Relaxed structures from a DFT study of interstitial Mn at the perfect 60° dislocation in Si (Fd-3m)

They can include metastable forms and reference structures, such as a clean host or a free molecule. Learned potentials proposed many of the starting structures, and made any amorphous part.

The defect in the dipole's cell (MnSi576, charge +2, net moment 3.1 μB), relaxed in r2SCAN:
577
Lattice="18.2425 -18.9558 -1.0481 21.6862 18.9558 0.6063 0 0 15.3992" pbc="T T T"
Si 23.801 -0.395 -0.196
Si 25.93 0.462 -0.211
Si 17.621 -2.76 -0.069
Si 19.821 -16.201 0.009
Si 22.106 -15.403 0.021
Si 20.045 -6.725 0.046
Si 22.257 -5.929 0.044
Si 15.471 -3.598 0.002
Si 22.09 -3.565 -0.046
Si 24.288 -2.728 -0.039
Si 15.479 -15.434 0.063
Si 15.634 -13.083 0.133
Si 22.273 -13.034 0.07
Si 17.84 -12.253 0.086
Si 24.547 -12.272 0.111
Si 17.888 -9.893 0.104
Si 24.594 -9.877 0.106
Si 20.099 -9.089 0.079
Si 13.498 -6.834 0.143
Si 26.845 -6.653 0.116
Si 15.64 -5.951 0.082
Si 29.133 -3.315 0.108
Si 11.299 -3.175 0.139
Si 13.539 -9.153 0.172
Si 26.851 -9.079 0.166
Si 29.101 -5.77 0.192
Si 11.339 -9.883 0.341
Si 10.891 -0.928 0.329
Si 31.564 -2.634 0.357
Si 32.233 -0.323 0.447
Si 9.129 -6.14 0.479
Si 38.796 -0.425 0.511
Si 34.508 0.397 0.517
Si 6.914 -6.782 0.605
Si 9.145 -3.855 0.59
Si 34.946 2.732 0.727
Si 4.995 -2.744 0.756
Si 30.793 3.838 0.892
Si 33.022 6.767 0.877
Si 5.436 -0.409 0.968
Si 7.71 0.312 1.037
Si 1.146 0.411 0.972
Si 30.807 6.124 1
Si 8.399 2.621 1.133
Si 28.598 9.868 1.139
Si 29.048 0.903 1.162
Si 28.638 3.153 1.334
Si 10.84 3.29 1.341
Si 10.841 5.742 1.295
Si 26.437 6.821 1.334
Si 13.09 9.055 1.315
Si 26.398 9.14 1.308
Si 24.304 13.069 1.348
Si 17.674 5.913 1.433
Si 24.288 5.955 1.391
Si 13.094 6.631 1.359
Si 19.885 6.711 1.43
Si 19.836 9.074 1.401
Si 15.345 9.858 1.375
Si 22.046 9.881 1.375
Si 22.098 12.24 1.396
Si 15.395 12.252 1.373
Si 17.668 13.018 1.413
Si 24.463 15.42 1.421
Si 15.618 2.726 1.494
Si 22.298 2.757 1.539
Si 17.826 3.547 1.513
Si 24.443 3.605 1.454
Si 17.838 15.386 1.463
Si 20.122 16.188 1.475
Si 13.972 -0.455 1.671
Si 20.527 -0.407 1.723
Si 27.148 -0.269 1.721
Si 16.111 0.389 1.66
Si 22.703 0.414 1.721
Si 18.755 -15.401 1.944
Si 18.743 -3.57 1.875
Si 25.517 -3.515 1.894
Si 14.373 -2.805 1.92
Si 20.926 -2.754 1.85
Si 27.812 -2.642 1.946
Si 16.519 -16.238 1.968
Si 18.928 -13.04 2.001
Si 21.167 -12.24 1.995
Si 21.218 -9.872 2.004
Si 16.794 -9.1 2.034
Si 23.457 -9.086 2.021
Si 16.735 -6.746 2.009
Si 23.419 -6.705 1.979
Si 18.92 -5.93 1.962
Si 25.658 -5.897 2.021
Si 12.361 -3.907 2.045
Si 14.573 -12.264 2.065
Si 14.609 -9.927 2.094
Si 27.977 -9.925 2.109
Si 30.238 -6.631 2.139
Si 12.435 -6.189 2.119
Si 32.525 -5.887 2.247
Si 10.237 -9.163 2.303
Si 32.655 -3.502 2.289
Si 31.171 0.703 2.273
Si 10.23 -6.863 2.366
Si 34.998 -2.765 2.35
Si 35.504 -0.433 2.438
Si 8.128 -2.948 2.547
Si 37.772 0.38 2.454
Si 5.866 -5.962 2.551
Si 5.942 -3.636 2.652
Si 33.952 3.611 2.668
Si 10.846 -0.895 2.773
Si 31.747 2.931 2.761
Si 34.053 5.941 2.774
Si 2.191 -0.397 2.898
Si 4.478 0.406 2.936
Si 8.568 -0.666 2.958
Si 4.952 2.743 2.994
Si 29.717 6.829 2.974
Si 29.697 9.131 3.037
Si 7.298 3.465 3.059
Si 7.419 5.856 3.092
Si 27.549 6.054 3.241
Si 9.708 6.596 3.197
Si 11.967 9.893 3.221
Si 25.308 9.936 3.226
Si 12.147 2.625 3.321
Si 14.285 5.876 3.306
Si 16.519 6.69 3.345
Si 23.185 6.734 3.318
Si 16.483 9.07 3.309
Si 23.134 9.088 3.295
Si 18.721 9.858 3.326
Si 18.776 12.227 3.336
Si 25.346 12.263 3.261
Si 21.015 13.03 3.331
Si 25.544 2.869 3.408
Si 14.394 3.494 3.384
Si 21.168 3.562 3.446
Si 27.661 3.728 3.368
Si 21.002 5.921 3.363
Si 21.194 15.39 3.391
Si 23.437 16.221 3.372
Si 12.689 0.307 3.5
Si 18.986 2.75 3.461
Si 17.214 -0.422 3.627
Si 19.377 0.404 3.621
Si 23.909 -0.371 3.676
Si 26.072 0.573 3.67
Si 15.481 -3.603 3.847
Si 22.053 -3.573 3.809
Si 17.628 -2.765 3.791
Si 24.266 -2.753 3.809
Si 19.82 -16.197 3.86
Si 15.464 -15.433 3.9
Si 22.102 -15.396 3.87
Si 22.271 -13.03 3.919
Si 17.84 -12.253 3.934
Si 20.102 -9.088 3.927
Si 20.046 -6.721 3.894
Si 15.639 -5.958 3.938
Si 22.266 -5.936 3.894
Si 11.22 -2.995 3.853
Mn 26.652 -1.91 3.883
Si 15.629 -13.078 3.972
Si 24.545 -12.269 3.958
Si 17.888 -9.892 3.953
Si 24.593 -9.877 3.955
Si 26.85 -9.084 4.014
Si 13.51 -6.875 4.047
Si 26.845 -6.66 3.967
Si 29.098 -5.794 4.041
Si 29.147 -3.368 3.999
Si 13.542 -9.185 4.051
Si 11.335 -9.908 4.197
Si 31.539 -2.643 4.201
Si 32.07 -0.306 4.211
Si 9.138 -6.095 4.317
Si 34.412 0.407 4.327
Si 6.924 -6.756 4.446
Si 9.137 -3.797 4.414
Si 38.808 -0.431 4.367
Si 5.019 -2.746 4.623
Si 34.922 2.733 4.561
Si 33.012 6.739 4.735
Si 1.134 0.417 4.817
Si 30.796 3.777 4.767
Si 5.536 -0.421 4.859
Si 30.797 6.077 4.863
Si 7.879 0.291 4.975
Si 8.432 2.627 4.993
Si 28.6 9.892 4.983
Si 10.847 5.747 5.15
Si 26.425 6.858 5.132
Si 26.394 9.17 5.129
Si 10.855 3.298 5.199
Si 24.291 5.955 5.24
Si 13.098 6.633 5.212
Si 13.091 9.057 5.168
Si 15.347 9.856 5.227
Si 22.047 9.88 5.228
Si 15.398 12.247 5.227
Si 22.099 12.241 5.248
Si 24.31 13.065 5.21
Si 15.607 2.725 5.342
Si 28.712 2.969 5.325
Si 24.436 3.6 5.341
Si 17.67 5.909 5.285
Si 19.883 6.707 5.285
Si 19.836 9.073 5.253
Si 17.671 13.013 5.264
Si 17.844 15.378 5.316
Si 24.477 15.42 5.284
Si 20.123 16.184 5.325
Si 22.292 2.758 5.383
Si 17.823 3.541 5.366
Si 13.84 -0.501 5.495
Si 16.006 0.378 5.496
Si 20.541 -0.409 5.554
Si 22.706 0.415 5.555
Si 18.75 -3.573 5.729
Si 20.933 -2.755 5.727
Si 27.222 -0.302 5.722
Si 16.505 -16.233 5.811
Si 18.748 -15.403 5.793
Si 21.165 -12.241 5.847
Si 23.42 -6.705 5.838
Si 18.929 -5.931 5.816
Si 12.288 -3.739 5.808
Si 25.548 -3.513 5.802
Si 14.375 -2.809 5.758
Si 18.924 -13.042 5.851
Si 14.592 -12.277 5.921
Si 21.217 -9.872 5.855
Si 16.8 -9.097 5.885
Si 23.458 -9.087 5.872
Si 16.744 -6.742 5.859
Si 12.387 -6.063 5.935
Si 25.662 -5.899 5.87
Si 27.873 -2.696 5.911
Si 14.628 -9.951 5.954
Si 27.977 -9.92 5.962
Si 30.239 -6.629 5.993
Si 10.24 -9.145 6.143
Si 32.525 -5.878 6.093
Si 32.659 -3.489 6.132
Si 10.221 -6.843 6.205
Si 35 -2.759 6.194
Si 31.381 0.648 6.228
Si 35.466 -0.421 6.25
Si 37.753 0.384 6.286
Si 5.884 -5.957 6.407
Si 8.189 -2.948 6.421
Si 29.103 0.868 6.409
Si 5.986 -3.628 6.515
Si 33.997 3.621 6.532
Si 31.809 2.935 6.635
Si 34.071 5.947 6.63
Si 2.171 -0.393 6.73
Si 4.439 0.418 6.746
Si 4.951 2.749 6.836
Si 29.707 6.848 6.814
Si 8.769 -0.723 6.915
Si 7.298 3.48 6.9
Si 7.418 5.866 6.938
Si 29.7 9.148 6.877
Si 9.708 6.603 7.046
Si 27.577 3.89 7.133
Si 27.502 6.173 7.058
Si 23.141 9.089 7.146
Si 11.967 9.896 7.076
Si 25.326 9.912 7.086
Si 25.364 12.249 7.116
Si 12.149 2.594 7.18
Si 14.39 3.483 7.237
Si 14.281 5.868 7.159
Si 21.012 5.917 7.213
Si 16.515 6.685 7.196
Si 23.195 6.736 7.172
Si 16.481 9.065 7.161
Si 18.718 9.856 7.177
Si 18.773 12.224 7.188
Si 21.011 13.027 7.181
Si 21.187 15.387 7.24
Si 23.423 16.225 7.215
Si 18.99 2.749 7.311
Si 25.558 2.806 7.26
Si 21.175 3.556 7.302
Si 17.216 -0.418 7.442
Si 12.751 0.281 7.423
Si 23.806 -0.397 7.522
Si 19.393 0.402 7.454
Si 25.935 0.459 7.534
Si 17.622 -2.76 7.635
Si 19.821 -16.201 7.708
Si 22.106 -15.403 7.721
Si 20.048 -6.724 7.747
Si 22.261 -5.928 7.747
Si 15.472 -3.598 7.701
Si 22.106 -3.563 7.661
Si 24.313 -2.727 7.683
Si 15.479 -15.433 7.763
Si 15.635 -13.082 7.833
Si 22.273 -13.034 7.77
Si 17.841 -12.252 7.786
Si 24.547 -12.272 7.81
Si 17.889 -9.892 7.804
Si 24.595 -9.877 7.808
Si 20.101 -9.087 7.779
Si 13.498 -6.834 7.842
Si 26.847 -6.652 7.825
Si 15.641 -5.95 7.782
Si 11.298 -3.176 7.839
Si 13.539 -9.152 7.871
Si 26.852 -9.078 7.867
Si 29.104 -5.776 7.894
Si 29.137 -3.323 7.9
Si 11.34 -9.882 8.041
Si 10.891 -0.928 8.028
Si 31.569 -2.635 8.059
Si 9.129 -6.14 8.179
Si 38.796 -0.425 8.212
Si 32.237 -0.323 8.153
Si 34.511 0.397 8.218
Si 6.914 -6.783 8.304
Si 9.144 -3.856 8.289
Si 34.946 2.732 8.428
Si 4.995 -2.744 8.456
Si 30.793 3.842 8.594
Si 33.024 6.769 8.577
Si 5.436 -0.409 8.668
Si 7.709 0.312 8.737
Si 1.146 0.412 8.673
Si 30.809 6.127 8.701
Si 8.399 2.621 8.832
Si 28.597 9.867 8.839
Si 29.046 0.914 8.853
Si 28.639 3.162 9.039
Si 10.84 3.29 9.041
Si 10.84 5.742 8.996
Si 26.438 6.817 9.035
Si 13.09 9.054 9.019
Si 26.398 9.136 9.007
Si 24.304 13.069 9.048
Si 17.674 5.912 9.132
Si 24.292 5.943 9.096
Si 13.094 6.63 9.062
Si 19.885 6.71 9.13
Si 19.836 9.073 9.101
Si 15.345 9.857 9.076
Si 22.046 9.881 9.076
Si 22.098 12.24 9.095
Si 15.396 12.251 9.075
Si 17.669 13.018 9.114
Si 24.463 15.42 9.12
Si 15.618 2.726 9.194
Si 22.305 2.751 9.242
Si 17.826 3.547 9.214
Si 24.454 3.591 9.177
Si 17.841 15.386 9.167
Si 20.124 16.188 9.177
Si 13.972 -0.455 9.37
Si 20.531 -0.413 9.426
Si 16.111 0.389 9.36
Si 22.705 0.409 9.439
Si 27.184 -0.289 9.462
Si 18.755 -15.4 9.644
Si 18.753 -3.57 9.573
Si 25.545 -3.502 9.639
Si 14.373 -2.805 9.62
Si 20.939 -2.759 9.563
Si 16.518 -16.238 9.668
Si 18.928 -13.04 9.701
Si 21.167 -12.239 9.695
Si 21.219 -9.871 9.704
Si 16.795 -9.099 9.734
Si 23.457 -9.083 9.721
Si 16.736 -6.745 9.708
Si 23.42 -6.703 9.684
Si 18.921 -5.93 9.663
Si 25.654 -5.886 9.722
Si 12.361 -3.907 9.744
Si 27.782 -2.603 9.717
Si 14.574 -12.264 9.765
Si 14.61 -9.927 9.793
Si 27.975 -9.923 9.812
Si 30.236 -6.627 9.846
Si 12.435 -6.189 9.819
Si 32.525 -5.886 9.948
Si 10.237 -9.163 10.003
Si 32.651 -3.501 9.996
Si 31.168 0.709 9.97
Si 10.23 -6.863 10.066
Si 34.996 -2.763 10.051
Si 35.503 -0.432 10.141
Si 8.128 -2.948 10.247
Si 37.771 0.38 10.155
Si 5.867 -5.962 10.251
Si 5.942 -3.636 10.351
Si 33.953 3.613 10.368
Si 10.846 -0.895 10.473
Si 31.749 2.934 10.461
Si 34.054 5.943 10.474
Si 2.191 -0.397 10.598
Si 4.478 0.406 10.636
Si 8.569 -0.666 10.658
Si 4.952 2.743 10.694
Si 29.716 6.828 10.675
Si 29.697 9.131 10.736
Si 7.298 3.466 10.759
Si 7.419 5.856 10.792
Si 27.55 6.049 10.942
Si 9.708 6.597 10.897
Si 11.964 9.896 10.924
Si 25.309 9.936 10.925
Si 12.147 2.625 11.021
Si 14.285 5.875 11.007
Si 16.519 6.69 11.045
Si 23.186 6.734 11.017
Si 16.483 9.069 11.01
Si 23.135 9.088 10.994
Si 18.721 9.858 11.025
Si 18.776 12.226 11.036
Si 25.347 12.262 10.96
Si 21.016 13.03 11.03
Si 25.555 2.802 11.117
Si 14.394 3.493 11.084
Si 21.17 3.561 11.144
Si 27.645 3.724 11.071
Si 21.003 5.92 11.062
Si 21.196 15.39 11.091
Si 23.438 16.221 11.072
Si 12.69 0.307 11.2
Si 18.987 2.749 11.16
Si 17.214 -0.424 11.326
Si 19.377 0.402 11.32
Si 23.922 -0.39 11.379
Si 26.087 0.494 11.386
Si 15.483 -3.603 11.545
Si 22.104 -3.556 11.509
Si 17.63 -2.766 11.487
Si 24.318 -2.739 11.531
Si 19.82 -16.197 11.559
Si 15.463 -15.433 11.599
Si 22.102 -15.395 11.57
Si 22.271 -13.029 11.619
Si 17.839 -12.254 11.633
Si 20.1 -9.087 11.627
Si 20.048 -6.722 11.593
Si 15.64 -5.957 11.637
Si 22.261 -5.923 11.593
Si 11.221 -2.995 11.552
Si 15.628 -13.079 11.671
Si 24.544 -12.268 11.657
Si 17.888 -9.893 11.652
Si 24.592 -9.875 11.655
Si 26.848 -9.078 11.715
Si 13.511 -6.874 11.746
Si 26.84 -6.652 11.67
Si 29.09 -5.766 11.736
Si 29.084 -3.315 11.691
Si 13.543 -9.184 11.75
Si 11.336 -9.906 11.896
Si 31.509 -2.641 11.895
Si 32.059 -0.305 11.911
Si 9.138 -6.094 12.016
Si 34.403 0.408 12.027
Si 6.925 -6.756 12.146
Si 9.137 -3.797 12.114
Si 38.808 -0.43 12.067
Si 5.02 -2.745 12.322
Si 34.921 2.732 12.26
Si 33.013 6.741 12.435
Si 1.134 0.417 12.517
Si 30.798 3.782 12.468
Si 5.537 -0.421 12.558
Si 30.799 6.08 12.563
Si 7.88 0.292 12.674
Si 8.432 2.627 12.693
Si 28.601 9.892 12.683
Si 10.847 5.747 12.85
Si 26.425 6.859 12.83
Si 26.395 9.17 12.828
Si 10.855 3.298 12.899
Si 24.292 5.952 12.936
Si 13.097 6.634 12.912
Si 13.091 9.058 12.868
Si 15.346 9.857 12.927
Si 22.047 9.882 12.925
Si 15.398 12.248 12.927
Si 22.1 12.242 12.947
Si 24.31 13.065 12.909
Si 15.608 2.725 13.041
Si 28.714 2.98 13.026
Si 24.44 3.6 13.021
Si 17.671 5.909 12.984
Si 19.883 6.708 12.983
Si 19.836 9.073 12.952
Si 17.67 13.013 12.964
Si 17.843 15.379 13.016
Si 24.478 15.42 12.984
Si 20.123 16.184 13.024
Si 22.295 2.758 13.08
Si 17.822 3.541 13.063
Si 13.84 -0.501 13.194
Si 16.006 0.377 13.195
Si 22.701 0.415 13.238
Si 20.541 -0.413 13.251
Si 18.752 -3.573 13.426
Si 20.933 -2.76 13.408
Si 27.239 -0.315 13.381
Si 16.504 -16.234 13.511
Si 18.747 -15.404 13.493
Si 21.164 -12.243 13.546
Si 23.414 -6.708 13.532
Si 18.928 -5.932 13.513
Si 12.289 -3.739 13.507
Si 25.535 -3.512 13.489
Si 14.376 -2.809 13.457
Si 18.923 -13.043 13.551
Si 14.591 -12.277 13.62
Si 21.215 -9.874 13.554
Si 16.8 -9.098 13.584
Si 23.454 -9.088 13.571
Si 16.744 -6.743 13.558
Si 12.387 -6.063 13.634
Si 25.648 -5.894 13.573
Si 27.777 -2.633 13.558
Si 14.627 -9.951 13.653
Si 27.975 -9.918 13.659
Si 30.234 -6.618 13.686
Si 10.24 -9.145 13.843
Si 32.522 -5.875 13.792
Si 32.648 -3.484 13.823
Si 10.221 -6.843 13.905
Si 34.993 -2.758 13.89
Si 35.463 -0.42 13.948
Si 31.366 0.651 13.927
Si 37.751 0.384 13.985
Si 5.884 -5.957 14.106
Si 8.189 -2.948 14.121
Si 29.086 0.88 14.111
Si 5.986 -3.627 14.215
Si 33.997 3.621 14.231
Si 31.811 2.933 14.333
Si 34.071 5.947 14.329
Si 2.171 -0.393 14.429
Si 4.439 0.418 14.446
Si 4.951 2.749 14.535
Si 29.707 6.849 14.513
Si 8.769 -0.723 14.615
Si 7.298 3.481 14.599
Si 7.418 5.867 14.637
Si 29.701 9.149 14.576
Si 9.708 6.604 14.745
Si 27.573 3.893 14.832
Si 27.502 6.175 14.758
Si 23.14 9.092 14.844
Si 11.964 9.903 14.772
Si 25.326 9.913 14.785
Si 25.364 12.25 14.816
Si 12.149 2.594 14.879
Si 25.55 2.81 14.944
Si 14.39 3.483 14.936
Si 14.282 5.867 14.858
Si 21.01 5.919 14.912
Si 16.515 6.685 14.895
Si 23.193 6.74 14.863
Si 16.481 9.065 14.86
Si 18.718 9.856 14.876
Si 18.773 12.224 14.887
Si 21.011 13.027 14.88
Si 21.188 15.387 14.939
Si 23.424 16.225 14.915
Si 18.989 2.75 15.008
Si 21.173 3.558 14.994
Si 17.215 -0.418 15.142
Si 12.751 0.281 15.123
Si 19.391 0.403 15.147
